r²SCAN on HSE06 geometries gives a N substitutional on O adjacent to a La substitutional on Zr in monoclinic zirconium(IV) oxide [No. 14] (charge +1, spin 1/2, on the O site with 3 Zr at a mean 2.09 Å, about C1 symmetry, nucleus: Zr with 7 O at 2.04 to 2.31 Å, 3.15 Å from the atom with the most spin) (remark: the isotropic part is numerically unsure by about 3 MHz; the isotropic part lacks core polarization; in a test radical the isotropic part was over 25% off the all-electron value) a ⁹¹Zr Fermi contact term A_iso of -15.4 MHz.